DFT results

S-site CH<sub>2</sub> substitutional in a freestanding trigonal-prismatic (2H) MoS<sub>2</sub> monolayer by rev-vdW-DF2 (remark: a lower bound, as the guest's own compounds aren't counted; not checked against measurements) => zero-charge formation energy under molybdenum-rich conditions, with carbon from graphite and hydrogen from H<sub>2</sub> gas 0.85 eV, zero-charge formation energy under sulfur-rich conditions, with carbon from graphite and hydrogen from H<sub>2</sub> gas 2.19 eV
Si-O bond-breaking reaction of the SiON model cluster Si(NH<sub>2</sub>)<sub>2</sub>(OH)-OSiH<sub>3</sub> by acid hydrolysis with H<sub>3</sub>O⁺ as the aqueous etchant, 3 additional explicit water molecules, 1 M etchant, associative mechanism by ωB97M-V/C-PCM//B3LYP-D4 (remark: this method missed its lab check) => Gibbs energy change ΔG for forming the prereaction complex from the separated reactants at 25 °C -19.0 kJ/mol, ΔG‡(TS1) vs. separated reactants (Si–O formation, 25 °C) -0.8 kJ/mol, free energy of intermediate 1 (adduct) at 25 °C with respect to the separated reactants -19.9 kJ/mol, ΔG(separated reactants → adduct Int2) at 25 °C 3.1 kJ/mol, Gibbs free energy of TS3 (2 H transfers) relative to the separated reactants at 25 °C 1.5 kJ/mol, Gibbs energy of the third reaction intermediate (adduct) minus the summed Gibbs energies of the individual reactants at 25 °C -73.0 kJ/mol